Crystal & Space group & System & Functional & Remark & ΔBE(Mo 3d) vs. defect-free bulk [eV] & Initial-state Mo 3d binding-energy shift with respect to the pristine crystal [eV] & Core-hole screening component of the molybdenum 3d XPS chemical shift vs. the defect-free crystal [eV] \\
\hline
molybdenite (moly disulfide) & No. 194 & $\mathrm{H_{i}}$–$\mathrm{P_{S}}$, 2H polytype, at the measured lattice, charge 0, atom: Mo with 1 P at 2.37 Å and 5 S at 2.40 to 2.42 Å, 2.4 Å from the defect & r2SCAN ΔSCF & such values missed their lab check, which had only other elements & -0.21 & -0.23 & 0.02 \\